Si, interstitial zirconium, charge 0, spin 1, about C3v symmetry, nucleus: Si with 4 Si at 2.31 to 2.49 Å and 1 Zr at 2.48 Å, 2.48 Å from the atom with the most spin | DD-PBE0 on HSE06 geometries (remark: the ground state is unsure; not fully relaxed; the isotropic part lacks core polarization) | isotropic ²⁹Si hyperfine parameter A<sub>iso</sub>: 7.67 MHz | ²⁹Si dipolar hyperfine coupling T (A∥ = a<sub>iso</sub> + 2T): -0.22 MHz